1. Ba2Ag3AuZn4 (P-4m2): r²SCAN (remark: metallic, and in good metals electrons carry most of the heat) Pugh's ratio B/G 3.82, longitudinal wave speed c$_L$ 3.10 km s⁻¹, transverse wave speed c$_T$ 1.37 km s⁻¹, average speed of sound 1.54 km s⁻¹, Debye temperature T$_D$ 161 K, glass limit of κ$_{lat}$ 0.40 W/m-K